DFT results

[LAK ΔSCF on r2SCAN geometries] amorphous indium gallium zinc oxide with an atomic ratio of In:Ga:Zn = 1:1:4, In atom (with a share of the trapped electrons; neighbours O at 2.05, 2.13, 2.18 and 2.19 Å; nearest metal Zn at 2.84 Å; 6.68 Å from the defect) at interstitial H (charge -1; as a hydroxyl; nearest metals Zn at 2.5 Å, Zn at 2.5 Å, Zn at 2.5 Å, Zn at 2.8 Å and Ga at 3.2 Å) (remark: not checked against measurements; a learned potential made the glass; it may ionize in a larger cell; metals trap two of the electrons, and in HSE06 such forms are almost never as stable as charge +1; without the cell's charged background, about 0.2 eV higher per unit of positive charge): core-level In 3d binding-energy shift (relative to its element's mean in the defect-free film) = -0.52 eV
[r2SCAN ΔSCF] amorphous In-Ga oxide (In:Ga = 3:1), In atom (neighbours O at 2.06, 2.08, 2.10, 2.19 and 2.20 Å; nearest metal Ga at 3.24 Å; 2.18 Å from the defect) at an O vacancy (charge +2; the missing O was bonded to 4 In; nearest metals In at 2.2 Å, In at 2.4 Å, In at 2.7 Å, In at 2.7 Å and In at 3.3 Å) (remark: not checked against measurements; a learned potential made the glass; includes a lasting rearrangement of the glass; without the cell's charged background, about 0.2 eV higher per unit of positive charge): core-level In 3d binding-energy shift (relative to its element's mean in the defect-free film) = 0.41 eV
[r2SCAN ΔSCF] amorphous In2O3, In atom (with a share of the trapped electrons; neighbours O at 2.09, 2.14, 2.21 and 2.22 Å; nearest metal In at 3.16 Å; 4.34 Å from the defect) at interstitial H (charge -1; as a hydroxyl; nearest metals In at 2.5 Å, In at 2.7 Å, In at 2.8 Å, In at 2.9 Å and In at 2.9 Å) (remark: not checked against measurements; a learned potential made the glass; it may ionize in a larger cell; metals trap two of the electrons, and in HSE06 such forms are almost never as stable as charge +1; includes a lasting rearrangement of the glass; without the cell's charged background, about 0.2 eV higher per unit of positive charge): core-level In 3d binding-energy shift (relative to its element's mean in the defect-free film) = -0.32 eV
[HSE06 ΔSCF on r2SCAN geometries] amorphous indium gallium zinc oxide with an atomic ratio of In:Ga:Zn = 3:2:1, In atom (with a share of the trapped electrons; neighbours O at 2.13, 2.19, 2.21, 2.28 and 2.41 Å; nearest metal Ga at 2.63 Å; 1.92 Å from the defect) at an O vacancy (charge 0; the missing O was bonded to 1 In and 2 Ga; nearest metals Ga at 1.5 Å, In at 1.9 Å, Ga at 2.2 Å, Ga at 3.4 Å and Ga at 3.5 Å) (remark: not checked against measurements; a learned potential made the glass): core-level In 3d binding-energy shift (relative to its element's mean in the defect-free film) = -0.67 eV
[r2SCAN ΔSCF] amorphous indium gallium zinc oxide with an atomic ratio of In:Ga:Zn = 2:3:1, In atom (neighbours O at 2.09, 2.13, 2.16 and 2.45 Å; H at 1.74 Å; nearest metal Zn at 3.29 Å; 1.74 Å from the defect) at interstitial H (charge -1; as H on metal; nearest metals In at 1.7 Å, Zn at 2.7 Å, Zn at 2.9 Å, Ga at 3.3 Å and Ga at 3.8 Å) (remark: not checked against measurements; a learned potential made the glass; usually not the lowest form at this charge; includes a lasting rearrangement of the glass; without the cell's charged background, about 0.2 eV higher per unit of positive charge): core-level In 3d binding-energy shift (relative to its element's mean in the defect-free film) = -0.12 eV
[r2SCAN ΔSCF] a-InGaO (In:Ga = 1:1), In atom (with a share of the trapped electrons; neighbours O at 2.07, 2.18, 2.28 and 2.38 Å; nearest metal Ga at 2.72 Å; 1.48 Å from the defect) at an O vacancy holding one H (charge -1; as H on metal; the missing O was bonded to 1 In and 3 Ga; nearest metals In at 1.5 Å, Ga at 1.7 Å, Ga at 2.1 Å, Ga at 2.7 Å and Ga at 3.0 Å) (remark: not checked against measurements; a learned potential made the glass; metals trap two of the electrons, and in HSE06 such forms are almost never as stable as charge +1; includes a lasting rearrangement of the glass; without the cell's charged background, about 0.2 eV higher per unit of positive charge): core-level In 3d binding-energy shift (relative to its element's mean in the defect-free film) = -0.62 eV
[LAK ΔSCF on r2SCAN geometries] a-InZnO (In:Zn = 2:1), In atom (with a share of the trapped electrons; neighbours O at 2.09, 2.14, 2.17 and 2.31 Å; nearest metal In at 2.83 Å; 2.7 Å from the defect) at interstitial H (charge -1; as a hydroxyl; nearest metals Zn at 2.4 Å, In at 2.6 Å, In at 2.7 Å, Zn at 2.8 Å and In at 2.9 Å) (remark: not checked against measurements; a learned potential made the glass; it may ionize in a larger cell; metals trap two of the electrons, and in HSE06 such forms are almost never as stable as charge +1; includes a lasting rearrangement of the glass; without the cell's charged background, about 0.2 eV higher per unit of positive charge): core-level In 3d binding-energy shift (relative to its element's mean in the defect-free film) = -0.39 eV